Simulation summary

DFT (r2SCAN) predicts that Sr2LaScO5 [P21/c, No. 14] has a total magnetic moment per atom of 0.00 μB per atom.
r2SCAN+rVV10 gives Ti2Ni4P3 [Pnma] a mean atomic volume of 11.9 Å^3/atom.